DFT results

formula	symmetry	functional	DOS within ~0.2 eV of E<sub>F</sub> [states/eV per atom]	average band velocity magnitude at E<sub>F</sub> [10⁵ m/s]
CaLa2Zn	Immm	N12	1.200	2.632